First-principles data

compound, space group, functional, result
NiVBaP2, "I-4m2, no. 119", vdW-DF-cx, electronic density of states near the Fermi level (within about 0.2 eV) 0.473 states/eV per atom; spin polarization P close to the Fermi level 46.92 %; largest atomic spin magnetic moment 0.822 μB
ordered Zn0.5Cd0.5SiP1.5As0.5, "P1, no. 1", r²SCAN, ΔE_f -0.3 eV per atom